DFT results

Compound & System & Theory & Remark & Trap energy ET − EV for the +2/+1 transition, with EV of 4H-SiC [eV] \\
\hline
interstitial carbon close to the interface of SiO2 with the (11-20) face of 4H-SiC & 0.9 Å into the 4H-SiC from interface 1, bonded to 1 C + 2 Si at charge +2, bonded to 1 C + 3 Si at charge -2 & TASK & one site in one model; one charge is only metastable; the defect moves or rebonds away from this site; the same calculation in HSE06 missed its lab check & -0.28 \\